wurtzite GaN, missing gallium atom (V(Ga)), charge 0, spin 3/2, about C3v symmetry, nucleus: Ga with 4 N at 1.91 to 1.97 Å, 1.91 Å from the atom with the most spin, mean of 3 alike / PBEsol on HSE06 geometries (remark: the isotropic part lacks core polarization) / isotropic hyperfine parameter a(⁶⁹Ga) -23.8 MHz / Ga-69 dipolar hyperfine constant A_dip (A∥ = A_iso + 2A_dip) 0.23 MHz